We ran SevenNet-0 (machine-learned potential) on Gd2TiN3 (space group Immm) (+2% biaxial strain in the (100) plane) and found that its elastic strain energy is 10.18 meV per atom and its half-trace of the in-plane stress tensor (compression negative) is 5.925 GPa.
When BeLa3PS4 (space group P-43m) (+2% biaxial strain in the (001) plane) is calculated with PET-OMAD-S (machine-learned potential), the elastic strain energy is 5.630 meV per atom and the half-trace of the in-plane stress tensor (compression negative) is 1.750 GPa.
When Pb3Ge3WO12 (space group R3) ((0001) plane strained biaxially by -2%) is calculated with PET-OMat-S (machine-learned potential), the elastic strain energy is 2.015 meV per atom and the half-trace of the in-plane stress tensor (compression negative) is -0.858 GPa.
We ran PET-OMAD-S (machine-learned potential) on cubic lanthanum aluminate (space group Pm-3m) ([111] axis strained uniaxially by -3%) and found that its elastic strain energy is 12.98 meV per atom and its uniaxial stress σ (positive in tension) is -12.79 GPa.
We ran DFT (PBE) on ordered PtRuGe0.5Si1.5 (space group Pm) ((001) plane strained biaxially by +3%, remaining dimensions unchanged) and found that its elastic strain energy is 31.26 meV per atom and its half-trace of the in-plane stress tensor (compression negative) is 10.57 GPa.
When a 2D form of Sb2OTe2 (isotropic in-plane strain of +0.75%) is calculated with PET-MAD-S 1.6+D3(BJ) (machine-learned potential), the elastic strain energy is 0.733 meV per atom and the avg. in-plane σ2D (tension > 0) is 0.321 N/m.
We ran DFT (PBE) on ordered Li0.5Na0.5Cl0.5Br0.5 (space group R3m) ((0001) plane strained biaxially by -3%) and found that its elastic strain energy is 6.490 meV per atom and its half-trace of the in-plane stress tensor (compression negative) is -1.653 GPa.
When ordered Sn0.4Ge0.6S0.2Se0.8 (space group Cm) ((001) plane strained biaxially by +0.5%) is calculated with DFT (PBEsol), the elastic strain energy is 0.357 meV per atom and the half-trace of the in-plane stress tensor (compression negative) is 0.556 GPa.
When Ni3Pb2S2 (space group R-3m) ((0001) plane strained biaxially by -1%) is calculated with AM05+U, the elastic strain energy is 1.529 meV per atom and the half-trace of the in-plane stress tensor (compression negative) is -1.207 GPa.
When CaMgCl4 (space group C2/m) ([010] axis strained uniaxially by -1%) is calculated with PET-OMAD-S+D3(BJ) (machine-learned potential), the elastic strain energy is 0.367 meV per atom and the uniaxial stress σ (positive in tension) is -0.511 GPa.
We ran PET-MAD-S 1.6 (machine-learned potential) on ordered Sc0.75In0.25N (space group P4/mmm) ([100] axis strained uniaxially by +1%) and found that its elastic strain energy is 1.258 meV per atom and its uniaxial stress σ (positive in tension) is 3.446 GPa.
We ran Stillinger-Weber (force field) on ordered Cd0.8Hg0.2S (space group P3m1) ([0001] axis strained uniaxially by -1.6%) and found that its elastic strain energy is 2.098 meV per atom and its uniaxial stress σ (positive in tension) is -1.683 GPa.
When zinc-blende InP (space group F-43m) (+2% biaxial strain in the (001) plane, other dimensions held) is calculated with DFT-LDA, the elastic strain energy is 9.283 meV per atom and the half-trace of the in-plane stress tensor (compression negative) is 2.818 GPa.
We ran r2SCAN+D3(BJ)-ATM on B2 MgLa (space group Pm-3m) ((001) plane strained biaxially by -3%, remaining dimensions unchanged) (remark: doubtful) and found that its elastic strain energy is 13.79 meV per atom.
When Lu2Ni3Si5 (space group Ibam) ([010] axis strained by +2%, remaining dimensions unchanged) is calculated with PET-OMat-S (machine-learned potential), the elastic strain energy is 3.817 meV per atom and the uniaxial stress σ (positive in tension) is 4.072 GPa.
When ZrHfCN (space group Cm) ((010) plane strained biaxially by +3%) is calculated with CHGNet 0.3.0 (machine-learned potential), the elastic strain energy is 20.97 meV per atom and the half-trace of the in-plane stress tensor (compression negative) is 9.059 GPa.
When B31 nickel monosilicide ((001) plane strained biaxially by +2%, remaining dimensions unchanged) is calculated with GFN1-xTB (tight binding) (remark: doubtful: it relaxed to a cell whose proportions differ from the given one's by over 8%), the elastic strain energy is 7.312 meV per atom and the half-trace of the in-plane stress tensor (compression negative) is 3.882 GPa.
When CuPt-ordered In0.5Ga0.5Sb ([0001] axis strained by +2%, remaining dimensions unchanged) is calculated with PET-OMAD-S (machine-learned potential), the elastic strain energy is 3.423 meV per atom and the uniaxial stress σ (positive in tension) is 1.704 GPa.
When ordered Ga1.5Al0.5O3 (space group Cm) ([010] axis strained uniaxially by -2%) is calculated with GFN1-xTB (tight binding), the elastic strain energy is 2.194 meV per atom and the uniaxial stress σ (positive in tension) is -3.200 GPa.
When a 2D form of ordered W0.5Mo0.5S2 (isotropic in-plane strain of +0.75%) is calculated with DFT (PBEsol), the elastic strain energy is 1.606 meV per atom and the avg. in-plane σ2D (tension > 0) is 1.305 N/m.
We ran DFT (PBEsol) on Co2Ge (space group Pnma) (+2% biaxial strain in the (010) plane) (remark: doubtful) and found that its elastic strain energy is 8.456 meV per atom.
When Ba2ZrPbO6 (space group Fm-3m) (-1.5% biaxial strain in the (111) plane) is calculated with DFT (r2SCAN), the elastic strain energy is 6.300 meV per atom and the half-trace of the in-plane stress tensor (compression negative) is -4.198 GPa.
When Pb2LaNbO6 (space group C2/m) (+1% biaxial strain in the (010) plane) is calculated with DFT (PBE), the elastic strain energy is 1.305 meV per atom and the half-trace of the in-plane stress tensor (compression negative) is 1.518 GPa.
We ran PET-OMat-S (machine-learned potential) on Fe2CoNi (space group P4/mmm) ((001) plane strained biaxially by -0.5%) and found that its elastic strain energy is 0.482 meV per atom and its half-trace of the in-plane stress tensor (compression negative) is -1.573 GPa.
We ran DFT (PBEsol) on W2MoTaN4 (space group P3m1) ([1-100] axis strained by -3.6%, remaining dimensions unchanged) (remark: doubtful) and found that its elastic strain energy is 29.59 meV per atom.
When ZnTe (zinc telluride) ([110] axis strained by +3%, remaining dimensions unchanged) is calculated with DFT (PBE), the elastic strain energy is 5.728 meV per atom and the uniaxial stress σ (positive in tension) is 2.141 GPa.
When GaAlPAs (space group R3m) (+1% biaxial strain in the (11-20) plane) is calculated with DFT (PBEsol), the elastic strain energy is 2.116 meV per atom and the half-trace of the in-plane stress tensor (compression negative) is 1.626 GPa.
When CoAg (space group P-6m2) ([1-100] axis strained uniaxially by -3.6%) is calculated with SevenNet-0 (machine-learned potential), the elastic strain energy is 8.544 meV per atom and the uniaxial stress σ (positive in tension) is -4.957 GPa.
We ran MACE-MPA-0 (machine-learned potential) on Mg2ZrO4 (space group Imma) ([010] axis strained uniaxially by +3%) and found that its elastic strain energy is 7.191 meV per atom and its uniaxial stress σ (positive in tension) is 6.194 GPa.
When Bi6Te5Se (space group P3m1) ((0001) plane strained biaxially by -2%) is calculated with PBE+D3 (remark: doubtful: it includes the strain energy of another functional's geometry), the elastic strain energy is 11.33 meV per atom.
We ran GFN1-xTB (tight binding) on ordered Ge0.125Si0.875 (space group Pm) (under +3% shear between [010] and [100]) and found that its elastic strain energy is 2.089 meV per atom and its shear stress τ is 0.998 GPa.
When BaMn2Bi2 (space group I4/mmm) ((100) plane strained biaxially by +1.2%) is calculated with SevenNet-l3i5 (machine-learned potential), the elastic strain energy is 1.122 meV per atom and the half-trace of the in-plane stress tensor (compression negative) is 0.520 GPa.